Simulation summary

With RPBE, we obtain for Mn grain-boundary diffusion in the Σ = 11 (113)[1-10] symmetric tilt GB of FCC Ir (remark: the same calculation in r2SCAN missed its lab check) an energy of substitutional Mn relative to the lowest-energy Mn configuration there of 0.00 eV and an energy difference between the substitutional Mn–vacancy pair on Ir sites and the most stable state of Mn there of 1.28 eV.
Calculations on layered hexagonal GaN co-doped with 8.33 cat% Zn and 8.33 cat% Zr, held flat (Ga40Zn4Zr4N48 SQS supercell, one configuration, coherent with wurtzite (0001) at +2% biaxial strain) with DFT (PBEsol) (remark: not checked against measurements) yield a ΔE relative to the wurtzite film of 337.2 meV per formula unit.
With r2SCAN meta-GGA, we obtain for Zn_Si point defect close to the interface of amorphous SiO2 on amorphous InGaZnO4 (1.1 Å into the amorphous SiO2 from interface 1, at a site bonded to 4 O, Fermi level at the VBM of amorphous InGaZnO4, against hcp Zn and Si) (remark: one site in one model; includes a wider rearrangement of the stack; not converged with the cell's size; not checked against measurements) a ΔHf (q = 0) of 7.76 eV, a ΔHf (q = -1) of 7.82 eV and a ΔHf (q = -2) of 8.36 eV.
With r2SCAN meta-GGA, we obtain for vanadium substituting for boron in c-BAs a Bader charge of the V atom in charge state 0 of 1.08 e and a Bader charge of the V atom in charge state -1 of 1.04 e.
With PBEsol on HSE06 geometries, we obtain for the V(N)–Li(Al) center in wurtzite AlN (space group P63mc, #186) (charge -2, spin 1/2, about Cs symmetry, nucleus: Al with 4 N at 1.86 to 1.91 Å, 5.86 Å from the atom with the most spin, mean of 2 alike) (remark: the isotropic part lacks core polarization) an isotropic hyperfine parameter a for ²⁷Al of 15.1 MHz and a ²⁷Al dipolar hyperfine coupling b (A∥ = a_iso + 2b) of 1.34 MHz.
With r2SCAN on HSE06 geometries, we obtain for the Ga(As)–Ga(As) center in zinc blende GaAs (space group F-43m, #216) (charge 0, spin 1, about Cs symmetry, nucleus: As with 4 Ga at 2.45 to 2.48 Å, 3.92 Å from the atom with the most spin, mean of 2 alike) (remark: the ground state is unsure; the isotropic part lacks core polarization; in a test radical the isotropic part was over 25% off the all-electron value) a ⁷⁵As isotropic hyperfine coupling constant a_iso of 22.0 MHz and a ⁷⁵As anisotropic hyperfine constant b (A∥ = a + 2b) of 7.32 MHz.
With r2SCAN+rVV10, we obtain for the reaction AlMe2Cl → AlMeCl* + Me* (dissociative adsorption) on bare Si(100), with buckled dimers (p(2×2)) (1.18 nm² cell) (remark: its k-points omit Γ, so the gap may be too wide) a slab HOMO energy vs. vacuum before reaction of -5.35 eV and a position of the initial slab's lowest empty electronic state relative to E_vac of -4.90 eV.
Calculations on the etch reaction CdF2(s) + NH3(g) → CdF2(NH3)(g) of crystalline CdF2 (space group Fm-3m) with rev-vdW-DF2//r2SCAN+rVV10 (remark: only r2SCAN+rVV10 has a lab check's verdict) yield a ΔE_rxn per atom removed (overall reaction) of 1.81 eV.